Simulation summary

| Crystal | Space group | System | Functional | Remark | Result |
|---|---|---|---|---|---|
| wurtzite GaN with Zn on 4.17% of the cation sites and Hf on 4.17% of the cation sites | - | stress-free, one quasi-random Ga44Zn2Hf2N48 cell | r2SCAN+rVV10 | - | density ρ 6.372 g/cm³; effective polar phonon wavenumber perpendicular to c 548 cm-1; effective IR-active phonon frequency for E ∥ c 520 cm-1 |
| initially bare Si(100), with buckled dimers (p(2×2)), then modified (added Cl: 5.1 per nm²) | - | recoil ejection of Cl from the surface, kick along the outward normal to the Cl atom, which has 1 Cl-Si bond to the surface and is outermost, 1.18 nm² cell at 0 K | r2SCAN molecular dynamics | not checked against measurements | estimated residual outward kinetic energy of Cl after escape, for a recoil energy of 5.105 eV 0.01 eV; estimated residual outward kinetic energy of Cl after escape, for a recoil energy of 5.997 eV 1.27 eV |
| non-crystalline Si<sub>3</sub>N<sub>4</sub> with 4.3 surface NH<sub>2</sub> and 4.3 surface NH per square nanometer | - | reaction NH2* + EtOH → OEt* + NH3 (EtOH = ethanol), 1.16 nm² periodic slab, gas held at 10 Pa | transition-state theory on r2SCAN+rVV10 | this method missed its lab check on sticking probabilities; its edge-sharing tetrahedra may be unusually reactive; one patch of a glass that a learned potential made; the slab has a lower form; with estimated vibrations | log10(A / s⁻¹) for the reaction from the adsorbed state at 250 °C 10.8; base-10 logarithm of the unimolecular rate constant from the adsorbed state in s⁻¹ at 250 °C -4.1 |
| amorphous Ga-Zn oxide (Ga:Zn = 1:1) | - | Zn atom (bonded to 4 O; 3.14 Å from the defect) at an O vacancy holding one H (charge -1; as H on metal; the missing O was bonded to 2 Ga and 2 Zn; nearest metals Ga at 1.5 Å, Ga at 1.6 Å, Zn at 1.9 Å, Zn at 2.4 Å and Zn at 2.9 Å) | LAK on r2SCAN geometries | such values missed their lab check; a learned potential made the glass; metals trap two of the electrons, and in HSE06 such forms are almost never as stable as charge +1; the sign means little, as η is near 1 | ⁶⁷Zn quadrupole coupling constant (C_Q) -23.6 MHz |
| H<sub>2</sub>PO<sub>4</sub>⁻-induced Si–O bond scission in Si(OSiH<sub>3</sub>)<sub>2</sub>(CH<sub>3</sub>)–OSiH<sub>3</sub> (low-k OSG cluster model) in aqueous solution | - | 3 additional explicit water molecules, 1 M etchant, associative mechanism | LC-ωPBE-D3(BJ)/SMD//B3LYP-D4 | this method missed its lab check; the change with temperature is unreliable | decadic logarithm of the Eyring–Polanyi rate per bond in s⁻¹ at 80 °C with etchant at 1 mol dm⁻³ 0.1; decadic logarithm of the Eyring–Polanyi rate per bond in s⁻¹ at 160 °C with etchant at 1 mol dm⁻³ 0.5 |
| clean (0001) facet of Ru | - | WCl5 adsorbed, 1.01 nm² of surface per supercell | transition-state theory on rev-vdW-DF2//r2SCAN+rVV10 | this method missed its lab check on desorption | activation energy for molecular desorption from the Arrhenius equation at 250 °C 4.63 eV; log10 of the molecular desorption rate constant in s⁻¹ at 150 °C -36.5; log10 of the molecular desorption rate constant in s⁻¹ at 250 °C -26.0; log10 of the molecular desorption rate constant in s⁻¹ at 350 °C -18.8; log10 of the molecular desorption rate constant in s⁻¹ at 450 °C -13.7 |
| Ru monomer on W(110) with a quarter of the first-layer atoms replaced by Ga | - | - | RPBE | not checked against measurements; the added element's arrangement is assumed | surface migration energy by the hopping mechanism, easiest direction 1.173 eV; exchange diffusion barrier with a surface atom 0.901 eV |
| wurtzite GaN co-doped with Zn (4.17% of cation sites) and Sn (4.17% of cation sites) | - | fully relaxed, single Ga<sub>44</sub>Zn<sub>2</sub>Sn<sub>2</sub>N<sub>48</sub> SQS, single domain | DFT-PBEsol | not checked against measurements | e33 0.79 C/m²; e31 -0.44 C/m²; e15 -0.30 C/m²; thin-film piezoelectric stress constant e31,f (clamped) -0.64 C/m² |
| polar orthorhombic ZrO<sub>2</sub> (space group Pca2_1) with 12.5% of the cations replaced by Al and 12.5% by Ta | - | no applied stress, Zr<sub>24</sub>Al<sub>4</sub>Ta<sub>4</sub>O<sub>64</sub> quasirandom supercell (one configuration), homogeneous reversal via polar-spacer layer interchange | DFT-PBEsol | not checked against measurements | switching barrier E<sub>b</sub> 29.0 meV per formula unit; ΔE between final and initial polarization states, E<sub>final</sub> − E<sub>initial</sub>, with dopants kept on their original sites 5.3 meV per formula unit; half of the polarisation reversal 2P_s along the c-axis 37.8 μC/cm² |
| molybdenite (MoS<sub>2</sub>) | P6<sub>3</sub>/mmc | Sn<sub>Mo</sub> center | r2SCAN+rVV10 with HSE06 band edges | - | acceptor level (0/−) above E<sub>v</sub> 0.41 eV; acceptor level (0/−) below E<sub>c</sub> 1.07 eV; double acceptor level (−/2−) above E<sub>v</sub> 0.96 eV; double acceptor level (−/2−) below E<sub>c</sub> 0.52 eV |
| a-Si:H (10% H, H<sub>12</sub>Si<sub>108</sub> cell) | - | reaction Si-H + H2O → Si-OH + H2 of one molecule with one Si-H bond, at one 1.5 Å bond picked for a low transition state, with the attacked Si bonded to H at 1.50, Si at 2.30, Si at 2.32 and Si at 2.32 Å, and the leaving H to 1 Si | rev-vdW-DF2 on r2SCAN+rVV10 geometries | the same calculation in r2SCAN+rVV10 missed its lab check on reaction energies; a learned potential made the glass; some cells of the glass have a lower form | ΔE<sub>rxn</sub> (vs. free molecule + empty glass, by-product removed to the gas phase, negative = favourable) -0.74 eV |
| PtAl2 | Fm-3m | fluorite-type structure, in tension along [100], other stresses relaxed | DFT-r2SCAN | past the first instability in r2SCAN | length of the most stretched Al–Al bond at 10% tensile strain 3.244 Å; length of the most stretched Al–Al bond at 12.5% tensile strain 3.318 Å; length of the most stretched Al–Al bond at 15% tensile strain 3.392 Å; length of the most stretched Al–Al bond at 17.5% tensile strain 3.466 Å; length of the most stretched Al–Al bond at 20% tensile strain 3.539 Å; length of the most stretched Al–Al bond at 22.5% tensile strain 3.613 Å |
| gas-phase reaction Hf(NEt2)4 → HfH(NEt2)3 + EtN=CHMe | - | - | r2SCAN-D4//PBE0-D3(BJ) | not checked against measurements; the saddle lies below the separated products | enthalpy of activation at 298 K (one step) 157.3 kJ mol⁻¹ |
| monoclinic Ga<sub>2</sub>O<sub>3</sub> | - | Fe<sub>Ga</sub> center, charge 0, spin 5/2, on the Ga site with 6 O at a mean 2.00 Å, about Cs symmetry, nucleus: O with 3 Ga at 1.86 to 2.07 Å and 1 Fe at 2.12 Å, 2.12 Å from the atom with the most spin, mean of 2 alike | r2SCAN on HSE06 geometries | in a test radical the isotropic part was over 25% off the all-electron value | isotropic ¹⁷O hyperfine constant A<sub>iso</sub> -10.7 MHz; ¹⁷O axial hyperfine parameter b with A∥ = a + 2b -2.74 MHz |
| aqueous Si-N acid hydrolysis of Si(NHSiH<sub>3</sub>)(NH<sub>2</sub>)<sub>2</sub>-NH<sub>2</sub> (SiN cluster model) with H<sub>3</sub>O⁺ | - | 3 additional explicit H₂O, etchant at 1 mol L⁻¹, alternative pathway (associative) rather than the lowest found | ωB97M-V/C-PCM//B3LYP-D4 | this method missed its lab check; ωB97M-V's Si-N barriers are far below those from measured etch rates | largest free energy barrier at 25 °C measured from the reactants or any preceding minimum 31.4 kJ mol⁻¹ |
| monoclinic P21/c Hf<sub>0.5</sub>Zr<sub>0.5</sub>O<sub>2</sub> doped with 6.25% Ce on the cation sites | - | ε<sub>xx</sub> = ε<sub>yy</sub> = 0% referred to the polar phase's (111) plane, this phase's own lowest-energy orientation, one SQS realization, Hf<sub>15</sub>Zr<sub>15</sub>Ce<sub>2</sub>O<sub>64</sub> | r2SCAN+rVV10 | the monoclinic phase is strongly distorted | density ρ 7.798 g/cm³; effective frequency of the polar phonons 238 cm-1 |
| zinc-blende ZnSe | - | Ge<sub>Se</sub> center | DFT-HSE06 | - | highest thermodynamically stable charge state 2 e; lowest value of q among the stable charge states -2 e |
| atomic S on the Cu(110) surface | - | 1.8 S atoms/nm², most stable site | r2SCAN+rVV10 on rescaled rev-vdW-DF2 geometries | the same calculation in rev-vdW-DF2 missed its lab check on pure metals | adsorption energy E<sub>ad</sub> of sulfur with μ_S = E(H<sub>2</sub>S) − E(H<sub>2</sub>) (gas-phase molecules, E<sub>ad</sub> < 0 exothermic) -1.90 eV |
| (111) NbC surface | Fm-3m | 15.5 Å slab with stepped termination, surface cell a = 6.34 Å, b = 6.34 Å, γ = 60°, one of its two surfaces, outermost Nb site | DFT-r2SCAN | - | partial charge from Bader analysis 1.50 e; d<sub>min</sub>(Nb-C) 1.977 Å |
| elementary step AlClF<sub>2</sub>* + * → AlClF* + F* on Al<sub>3</sub>Ta(110) with Al termination | - | - | rev-vdW-DF2 | this method missed its lab check; the top lies below the separated reactants or products | E<sub>a</sub> from the adsorbed reactant 0.75 eV; transition-state level on the energy profile, with the gas-phase reactant as zero -1.69 eV |
| the gas-phase ion-pair formation e⁻ + SiCl2(SMe2) → SiCl(SMe2)⁺ + Cl⁻ + e⁻ | - | - | PBE0-D3(BJ)//ωB97X-D3(BJ) | not checked against measurements | thermodynamic threshold (T = 0 K) 6.98 eV |
| W_Ti in a-Ti<sub>42</sub>C<sub>17</sub>N<sub>41</sub> | - | averaged over sites | DFT-r2SCAN | not checked against measurements; a learned potential made the glass | E<sub>f</sub> of the substitutional defect relative to bulk W and bulk Ti 2.52 eV |
| 4H-SiC | P6<sub>3</sub>mc | Li<sub>Si</sub> center, site 2a, first coordination shell 4 × C, average site–C distance 1.88 Å | DD-RSH-CAM | - | Li–C nearest-neighbour bond length for charge +1 2.09 Å; displacement of Li from the lattice site in charge state +1 0.07 Å; Li–C nearest-neighbour bond length for charge 0 2.07 Å; displacement of Li from the lattice site in charge state 0 0.06 Å; Li–C nearest-neighbour bond length for charge -1 1.95 Å; displacement of Li from the lattice site in charge state -1 0.12 Å |
| Si<sub>3</sub>Ge (P-4m2) doped with aluminum to 2.5×10²⁰ cm⁻³ (0.694% of the silicon sites) | - | ordered alloy, periodic array of neutral dopants, site beside 2 Si and 2 Ge, at the undoped r2SCAN lattice, site symmetry mm2, no spin-orbit coupling | LAK on r2SCAN geometries | not checked against measurements; another form is close in energy, and other methods may prefer it | doping-induced shift of the lowest sublevel of the split valence band edge -0.254 eV; spectral weight of the lowest VBM-derived level 7 %; doping-induced shift of the second-lowest sublevel of the split valence band edge 0.062 eV; spectral weight carried by the second-lowest component of the split valence band maximum 91 % |
| unfunctionalized GaN(10-10) | - | ordered monolayer of the thiol C12H26S (R-SH → RS* + H*, R = dodecyl, H* on a surface anion), 2-molecule cell, 2.43 molecules/nm² | BEEF-vdW on rev-vdW-DF2 geometries | not checked against measurements | SAM formation energy per molecule vs the unfunctionalized surface and gas-phase precursor (negative if exothermic) -3.24 eV |
| aqueous cleavage of the Si-C bond of SiF-CH2 at a corner of the cage Si4(CH2)6, whose other corners bear H (a cluster model of SiC) by HF2⁻ | - | 3 additional explicit water molecules, 1 M etchant, associative mechanism | ωB97M-V/SMD//B3LYP-D4 | this method missed its lab check | Gibbs free energy of the reactant complex relative to the separated reactants at 25 °C 29.7 kJ mol⁻¹; first transition-state free energy referenced to the reactants at infinite separation (silicon–fluorine bond formation, 25 °C) 101.5 kJ mol⁻¹; Gibbs free energy of the intermediate (adduct) relative to the separated reactants at 25 °C 97.2 kJ mol⁻¹; Gibbs energy at 25 °C of the second transition state, where the Si–C bond is cleaved and hydrogen is transferred, referenced to infinitely separated reactants 159.0 kJ mol⁻¹; ΔG of the product complex vs. separated reactants (25 °C) -41.7 kJ mol⁻¹ |
| Al_Ga near the a-Al<sub>2</sub>O<sub>3</sub>/a-InGa<sub>3</sub>Zn<sub>2</sub>O<sub>8</sub> interface | - | z = 0.3 Å into a-InGa<sub>3</sub>Zn<sub>2</sub>O<sub>8</sub> (z = 0 at interface 1), bonding neighbors: 4 O | HISS | one site in one model; shallow levels aren't counted | stable charge state across the a-InGa<sub>3</sub>Zn<sub>2</sub>O<sub>8</sub> band gap 0.00 e |
| C interstitial at SiO<sub>2</sub>/4H-SiC interfaces on the two polar faces | - | 0.9 Å into the amorphous SiO2 from interface 2, the C face, (000-1), of 4H-SiC against SiO2, bonded to 2 O + 1 Si at charge +1, bonded to 2 O + 2 Si at charge -2, Fermi level at the VBM of 4H-SiC, against graphite | HISS | one site in one model; includes a wider rearrangement of the stack; the defect moves or rebonds away from this site; not checked against measurements | formation energy (q = +1) 2.36 eV |
| zinc-blende Ge<sub>0.5</sub>Si<sub>0.5</sub> | F-43m | Bi<sub>Si</sub> center | HSE06 + a hydrogenic model with r2SCAN's band mass | spin-orbit coupling matters here, and is left out; this method missed its lab check | donor level (+/0) above E<sub>v</sub> 1.07 eV; donor level (+/0) below E<sub>c</sub> 0.02 eV |
| α-Al<sub>2</sub>O<sub>3</sub> | R-3c | O<sub>i</sub>-O<sub>i</sub> complex, charge 0, C2 symmetry, atom: one of the defect's two O, with 1 O and 2 Al as neighbours | DFT-r2SCAN | the structure may be metastable in r2SCAN | on-site force constant along the stiffest axis (all other atoms fixed) 56.6 eV/Å²; second-largest eigenvalue of the single-atom Hessian (all other atoms frozen) 28.0 eV/Å²; smallest eigenvalue of the on-site force-constant matrix with all other atoms held fixed 6.65 eV/Å² |
| HfO<sub>2</sub>:Ce (Pca2₁, Ce on 12.5% of cation sites) | - | zero stress, one Hf<sub>28</sub>Ce<sub>4</sub>O<sub>64</sub> special quasirandom structure (SQS) | r2SCAN+rVV10 | - | mean Bader net atomic charge on cerium 2.41 e; mean Bader net atomic charge on hafnium 2.73 e; mean Bader net atomic charge on oxygen -1.34 e |
| CoSi | P213 | Zn on Si's site | r2SCAN + defect scattering theory | not checked against measurements; only the initial slope, as a whole at.% may add far less; may not be converged with the cell's size | dilute-limit defect resistivity per at.% 213 μΩ cm per at.% |